Crystal, Symmetry, Theory, Result
SrMg2PtSn, I4mm, r²SCAN, formation energy -0.7 eV/atom
TiSi₂O₆, Pbca, r²SCAN, energy above hull 28 meV/atom; cohesive energy 6.55 eV/atom; density 3.19 g/cm³
NbCrPd₁₄, P4/mmm, r²SCAN, states at the Fermi level 1.05 per eV per atom
NaCl-type barium selenide, -, r2SCAN+rVV10, distance to the next valence band 0.00 eV